Simulation summary

RPBE//rev-vdW-DF2 run on reaction Ru(CH2CHCHCH2)(PhEt)* → Ru(CH2CHCHCH)(PhEt)* + H* on Ru(0001) precovered with 7.5 O per nm², 1.59 nm² cell, PhEt: ethylbenzene (remark: an adsorbate's ring lies on the surface, and has nearly left its metal; an adsorbed state may be short-lived; the barrier may be far too high, as the path may not begin at the reactant's lowest pose; the reactant is unbound in this method, so this means little) finished: activation barrier from the adsorbed reactant = 1.00 eV